Task: estimate the harmonic transition-state theory on optB88-vdW//rev-vdW-DF2 result for the reaction Al(N(CH3)2)(CH3)2* → Al(CH3)2* + N(CH3)2* on Mo(321) (remark: the same calculation in rev-vdW-DF2 missed its lab check on barriers).
Answer: log₁₀ of the forward rate constant k<sub>f</sub> (s⁻¹) at 200 °C 11.9, log₁₀ of the forward rate constant k<sub>f</sub> (s⁻¹) at 300 °C 12.1, log₁₀ of the forward rate constant k<sub>f</sub> (s⁻¹) at 400 °C 12.2, log10 k<sub>b</sub> (s⁻¹ per site, unit coverages) at 300 °C 5.3 and log10 of the reactive sticking coefficient at 300 °C 0.0

Task: estimate the harmonic transition-state theory on optB88-vdW//rev-vdW-DF2 result for the reaction N2H4* + O* → NH2NH* + OH* on Ru(0001) precovered with 5.9 O per nm² (1.02 nm² cell) (remark: the same calculation in rev-vdW-DF2 missed its lab check on clean surfaces' barriers; a lower minimum lies just before the saddle).
Answer: log10(k<sub>f</sub>/s⁻¹) at 200 °C, per site at unit coverages 10.0, log10(k<sub>f</sub>/s⁻¹) at 300 °C, per site at unit coverages 10.3 and log10(k<sub>f</sub>/s⁻¹) at 400 °C, per site at unit coverages 10.6

Q: What does harmonic transition-state theory on RPBE//rev-vdW-DF2 give for the reaction Al(CH3)3* → Al(CH3)2* + CH3* on Al/Ni-terminated NiAl(110) precovered with 1.8 (Cp) per nm² (supercell area of 1.64 nm²) (remark: may be too fast, as any rise to the separated fragments isn't counted)?
A: The log₁₀ of the forward rate constant k<sub>f</sub> (s⁻¹) at 200 °C is 6.4, the log₁₀ of the forward rate constant k<sub>f</sub> (s⁻¹) at 300 °C is 7.5, the log₁₀ of the forward rate constant k<sub>f</sub> (s⁻¹) at 400 °C is 8.2 and the log10 of the reactive sticking coefficient at 300 °C, neglecting site blocking by the layer is -9.5.

Task: estimate the harmonic transition-state theory on rev-vdW-DF2 result for Rh(acac)(CO)<sub>2</sub>* → Rh(CO)<sub>2</sub>* + acac* on Rh(211) (acac: acetylacetonate) (remark: this method missed its lab check on barriers).
Answer: log₁₀ of the forward rate constant k<sub>f</sub> (s⁻¹) at 200 °C 9.1, log₁₀ of the forward rate constant k<sub>f</sub> (s⁻¹) at 300 °C 9.7, log₁₀ of the forward rate constant k<sub>f</sub> (s⁻¹) at 400 °C 10.1, log10 k<sub>b</sub> (s⁻¹ per site, unit coverages) at 300 °C 7.4 and log10 of the reactive sticking coefficient at 300 °C 0.0